DFT results

Task: estimate the transition-state theory on optB88-vdW//r2SCAN+rVV10 (no better than guessing on published processes) result for the initial uptake of MoO2Cl2 after the inhibitor bis(dimethylamino)dimethylsilane (100 Pa; a layer with a one-molecule gap in each cell wherever it stays) on uncovered Mo(110) compared with hydroxyl-covered monoclinic ZrO₂(1̄11), bridging OH density 4.5 nm⁻² (precursor at 10 Pa) (remark: r2SCAN+rVV10 missed its lab check on sticking probabilities; first steps on ideal surfaces, not a film's selectivity; this approach missed its lab check on selectivity; uptake on Mo(110) is rough).
Answer: log10[uptake rate on Mo(110) / uptake rate on ZrO₂] at 250 °C 0.0